Simulation summary

| Compound | Space group | System | Theory | Remark | Result |
|---|---|---|---|---|---|
| the reaction Si2H6* → 2 SiH3* on Mo(110) precovered with 7.1 F per nm² | - | 1.12 nm² cell | harmonic transition-state theory on RPBE//rev-vdW-DF2 | the layer rearranges into a higher form than its reference, and a lower one may exist; further bonds break past the saddle | log10 of the unblocked reaction probability per gas-surface encounter at 300 °C (no blocking by the layer) 0.0 |
| methylated amorphous SiO2 (a model of SiOCH), with 2.8 Si-CH3 and 1.4 OH per nm² | - | reaction O-H* + Mo(NMe2)4 → O-Mo(NMe2)3* + HNMe2 (Mo(NMe2)4 = tetrakis(dimethylamido)molybdenum), 1.45 nm² cell, gas at 10 Pa | transition-state theory on HSE06-D3(BJ)//r2SCAN+rVV10 | r2SCAN+rVV10 missed its lab check on sticking probabilities; one patch of a glass that a learned potential made; the slab may have a lower form | Arrhenius activation energy of the reaction from the adsorbed state at 250 °C 0.09 eV; log k (base 10, k in s⁻¹) for the surface reaction from the adsorbed state at 250 °C 11.2; log10 of the fraction of impinging molecules that react at 250 °C 0.0 |
| amorphous In-Ga-Zn oxide (In:Ga:Zn = 4:2:3) | - | In atom (bonded to 5 O and 1 H; to 5 O without the defect; 2.09 Å from the defect) at interstitial H (charge -1; as H on metal; nearest metals In at 1.7 Å, In at 2.1 Å, Zn at 2.9 Å, Ga at 3.0 Å and In at 3.1 Å) | DFT (r2SCAN) | not checked against measurements; a learned potential made the glass; usually not the lowest form at this charge; without the cell's charged background, about 0.2 eV higher per unit of positive charge; with the core hole its sign may differ | In 1s BE shift (initial state only) vs. mean In BE of the defect-free film 0.10 eV; In 1s binding energy shift in the initial-state approximation, relative to the same atom without the defect 0.18 eV |
| clean (100) surface of silicon with p(2×2) ordering of buckled dimers | - | F atom (bonded to Si of the surface) of reacted BF3 (split into BF2 (on Si) and F (on Si)), coverage 0.85 × 10¹⁴ cm⁻² | r2SCAN ΔSCF on r2SCAN+rVV10 geometries | its lab check passed, but had no case like this; other products may be lower | F 1s core ionization energy (relative to the vacuum level of the surface with no adsorbate, calibrated using one experimental peak) 690.62 eV |
| amorphous InZnO_x (In/Zn = 1/2) | - | O atom (bonded to 1 In and 3 Zn; 3.81 Å from the defect) at interstitial H (charge +1; as a hydroxyl; nearest metals Zn at 2.5 Å, Zn at 2.6 Å, In at 2.6 Å, In at 2.6 Å and Zn at 2.8 Å) | LAK on r2SCAN geometries | such values missed their lab check; a learned potential made the glass | ¹⁷O NMR quadrupolar coupling parameter C_Q -1.85 MHz |
| zinc-blende gallium(III) phosphide | F4̄3m, cubic | point defect Ge_Ga, defects of charge +1 at 1 × 10²⁰ cm⁻³, no scattering by free electrons or holes | PBEsol (partly with r2SCAN force constants) + T-matrix and Boltzmann transport | the same calculation in r2SCAN missed its lab check on dopants that give free carriers; the defect's scattering is probably a little low | lattice thermal conductivity κ_L at 300 K including only the force-constant perturbation of the defect 87.5 W/mK |
| amorphous GaZnO_x (Ga/Zn = 1/1) | - | Zn atom (neighbours O at 1.95, 2.00 and 2.21 Å; H at 1.58 Å; nearest metal Ga at 3.11 Å; 1.58 Å from the defect) at interstitial H (charge -1; as H on metal; nearest metals Zn at 1.6 Å, Ga at 2.2 Å, Ga at 2.4 Å, Ga at 2.9 Å and Ga at 3.0 Å) | LAK on r2SCAN geometries | such values missed their lab check; a learned potential made the glass; usually not the lowest form at this charge | electric quadrupole interaction constant C_Q(⁶⁷Zn) 29.9 MHz; η (EFG) 0.82 |
| Ti single atom + 21.8° 5/7 tilt GB (B-B bonds) in free-standing h-BN monolayer | - | at the first-order saddle point of the penetration path | r2SCAN+rVV10 | - | energy penalty for distorting the sheet 6.93 eV |
| YAl₂Ge₂ | P3̄m1, trigonal | geometry optimized at the r²SCAN level | PBEsol + Boltzmann transport with a constant mean free path | the same calculation in r2SCAN missed its lab check; so anisotropic that a polycrystal's value can lie far from the mean | low-field ordinary Hall constant at 295 K for a field applied along the a direction (positive if hole-like) -7.33 ×10⁻¹⁰ m³/C; initial slope dρ_H/dB of the ordinary Hall resistivity at 295 K for B ∥ c (negative if electron-like) -1.29 ×10⁻¹⁰ m³/C; low-field ordinary Hall constant at 295 K, averaged over field directions (positive if hole-like) -5.32 ×10⁻¹⁰ m³/C |
| scandium trialuminide | Pm3̄m, cubic | unsupported Ø 1.16 nm nanowire with [110] axial orientation, made, 36 atoms per unit cell, composition Al₂₇Sc₉ | DFT (r2SCAN) | this method missed its lab check on elements' work functions | Φ 3.96 eV |
| gaseous CoCl2(OH)⁺ | - | rearranged, cation of: dichloro(hydroxo)cobalt | ωB97M-V//ωB97X-D3(BJ) | - | spin multiplicity of the lowest electronic state 4 |
| reaction Al(CH3CH(CH2)CH3)2(CH3)* → Al(CH3CH(CH2)CH3)2* + CH3* on Al-terminated Al3Ti(110) | - | - | RPBE//rev-vdW-DF2 | no saddle, as the path falls straight to the products; further bonds break past the saddle | energy of the highest point on the proposed path relative to the gas-phase reactant 0.38 eV |
| gas-phase dissociative electron attachment e⁻ + FeCpH → FeH + Cp⁻ | - | - | ωB97M-V//ωB97X-D3(BJ) | not checked against measurements; unsure, as CCSD(T) disagrees | thermodynamic threshold energy at 0 K 1.77 eV |
| symmetric (221)[11̄0] tilt GB (Σ = 9) in CsCl-type RuAl decorated with H interstitials | - | segregant areal density 3.75 nm^-2 | PBEsol + Landauer transport | the same calculation in r2SCAN missed its lab check on pure metals' clean boundaries; may not be converged | increase in resistance-area product over the clean boundary 0.097 fΩ m²; resistance-area product 0.916 fΩ m²; 1 − T̄ (T̄ = mean electron transmission probability) 55.8 %; specific Landauer conductance (per unit area) 0.6093 ×10¹⁵ S/m² |
| Ni_Se in free-standing monolayer 2H-WSe₂ | - | - | hybrid DFT (HSE06) | such sites, shapes and spins missed their lab check | net spin polarization N_↑ − N_↓ in the -1 charge state 1 Bohr magnetons; shortest Ni–W bond length, charge state -1 2.48 Å; q_Bader(Ni), charge state -1 -0.05 e |
| 4H-silicon carbide | - | Si_C–Hᵢ complex, 4H polytype, charge 0, spin 1/2, on the hexagonal site of C, about Cs symmetry, nucleus: Si with 3 C at 1.87 Å and 1 Si at 2.15 Å, 2.5 Å from the atom with the most spin, mean of 2 alike | r2SCAN on HSE06 geometries | this charge is never the stable one | net unpaired spin inside the atomic Voronoi polyhedron 0.015 electrons |
| gaseous SnH2(CO) | - | name: carbonyldihydridotin | binary-encounter-Bethe (BEB) theory on Hartree-Fock orbitals with an ωB97M-V threshold | not checked against measurements | total electron-impact ionization cross section at 10 eV 0.476 Å²; total electron-impact ionization cross section at 12 eV 1.25 Å²; total electron-impact ionization cross section at 15 eV 2.47 Å²; total electron-impact ionization cross section at 20 eV 4.16 Å²; total electron-impact ionization cross section at 30 eV 6.41 Å²; total electron-impact ionization cross section at 50 eV 7.76 Å² |
| heavily carbon-doped InAs (F-43m, 1.1×10²¹ dopant atoms/cm³ on 6.25% of the indium sites) | - | dopants: neutral and periodic, lattice: undoped r2SCAN+rVV10, site symmetry: -43m | DFT (r2SCAN) | not checked against measurements | average bond length around C 2.150 Å; displacement Δr of C relative to the host lattice site 0.00 Å; avg. NN bond length of the replaced host atom (undoped) 2.634 Å |
| amorphous In-Ga-Zn oxide (In:Ga:Zn = 1:2:1) | - | O atom (bonded to 1 In, 2 Ga and 1 Zn; 3.87 Å from the defect) at an O vacancy (charge +2; the missing O was bonded to 1 In, 1 Ga and 1 Zn; nearest metals Zn at 2.1 Å, Ga at 2.7 Å, In at 2.9 Å, Zn at 3.4 Å and Ga at 3.5 Å) | LAK on r2SCAN geometries | such values missed their lab check; a learned potential made the glass; includes a lasting rearrangement of the glass | ¹⁷O NMR quadrupolar coupling parameter C_Q 4.51 MHz |
| dissociation of SiIOCH(CH₂N(CH₃)₂)(CH₃)* into dmap* and SiI* on the Ni-terminated δ-Ni₂Si(100) surface (axes b < a < c) | - | dmap: 1-dimethylamino-2-propoxide | harmonic transition-state theory on r2SCAN+rVV10//rev-vdW-DF2 | the same calculation in rev-vdW-DF2 missed its lab check on barriers; further bonds break past the saddle | decadic logarithm of the forward rate coefficient in s⁻¹ at 200 °C 2.1; decadic logarithm of the forward rate coefficient in s⁻¹ at 300 °C 3.9; decadic logarithm of the forward rate coefficient in s⁻¹ at 400 °C 5.2 |
| gas-phase reaction [Sb(OtBu)3]2 → 2 Sb(OtBu)3 | - | - | PBE0-D3(BJ) | not checked against measurements; the dimer is a loose pair | ΔH_diss at 298 K 39.2 kJ/mol; entropy of reaction, ΔS_rxn (T = 298 K, P = 1 bar) 212 J/(mol K) |
| a-In–Ga–Zn–O with cation ratio In:Ga:Zn = 5:1:6 | - | O atom (bonded to 2 In and 2 Zn; 2.98 Å from the defect) at an O vacancy (charge +2; the missing O was bonded to 3 In and 1 Zn; nearest metals In at 2.4 Å, In at 2.5 Å, Zn at 2.7 Å, In at 2.9 Å and Zn at 3.1 Å) | DFT (r2SCAN) | not checked against measurements; a learned potential made the glass; without the cell's charged background, about 0.2 eV higher per unit of positive charge; with the core hole its sign may differ | O 1s BE shift (initial state only) vs. mean O BE of the defect-free film 0.42 eV; O 1s binding energy shift in the initial-state approximation, relative to the same atom without the defect 0.26 eV |
| Re₂N | P6₃/mmc, hexagonal | geometry optimized at the r²SCAN level | r2SCAN with spin–orbit coupling | - | resistivity–mean free path product for transport along a, constant-λ approximation 10.0 ×10⁻¹⁶ Ω m²; ρ₀λ product along c (constant mean free path approximation) 14.4 ×10⁻¹⁶ Ω m²; resistivity scaling figure of merit ρλ (constant-λ approximation, from orientation-averaged σ) 11.2 ×10⁻¹⁶ Ω m² |
| Si₃N₄ on polar-face GaN | - | N atom (bonded to 3 Si at 1.63 to 1.80 Å; 3.8 Å from the defect's centre; 4.1 Å into the amorphous Si3N4 from the interface at the Ga face (0001) of GaN) at an N vacancy (charge -1; 5.5 Å into the amorphous Si3N4 from the interface at the Ga face (0001) of GaN) in a stack | PBEsol ΔSCF on HSE06 geometries | atoms' shifts narrowly missed their lab check; one small model of the interface; includes a wider rearrangement of the stack; atoms move off their sites; a bond of the stack has broken | N 1s core-level shift relative to the same atom in the defect-free structure -1.09 eV; initial-state contribution to the N 1s core-level shift relative to the same atom without the defect -1.14 eV; contribution of final-state screening to the nitrogen 1s XPS shift compared with the same atom without the defect 0.05 eV |